Compound	Functional	Remark	Dissociation energy (T = 0 K) [eV]
the gas-phase dissociation ZnMe(NHtBu)⁺ → ZnMe + NHtBu⁺ (rearranged)	ωB97M-V//ωB97X-D3(BJ)	not checked against measurements	0.64